First-principles data

## CoIr₂Pt₃ in Cmmm
N12 results
total magnetic moment per atom: 0.41 μB/atom

## As₂Nb₅Si in C2/c, neutral silicon vacancy (VSi), relative to the pure elements, supercell of 32 atoms
DFT-PBEsol results
remark: doubtful: it relaxed to a cell whose proportions differ from the given one's by over 8%
energy of formation: 3.14 eV

## ordered Ta₀.₅Nb₀.₅W₁.₇₅Mo₀.₂₅ in P3m1, neutral niobium vacancy (VNb) (14-fold site), relative to the pure elements, supercell of 36 atoms
DFT-r2SCAN results
energy of formation: 4.51 eV

## Ta2Nb2C3 in R-3m, (11-20) surface, 7.8 Å film
DFT-r2SCAN results
WF: 3.71 eV

## B₃O₁₅P₃PbSr₂ in C2
DFT-PBEsol results
remark: doubtful
hole effective mass (harmonic mean over directions): 1.631 mₑ

## AgFe₂S₃ in Cmce, nitrogen-on-sulfur substitution (NS) (4-fold site), substitution level 1/12
DFT-PBEsol results
density of states within about 0.4 eV of the Fermi energy: 0.678 states/eV per atom

## (010)-oriented ordered Ge₀.₅Si₀.₅O₂ surface in Cmmm, d_slab = 12.3 Å
DFT-PBEsol results
ionization potential (IP): 7.82 eV

## (112̄0)-oriented AgPt₂Sc₄Zn surface in R3̄m, d_slab = 7.0 Å
DFT-r2SCAN results
calculated band gap: 0.00 eV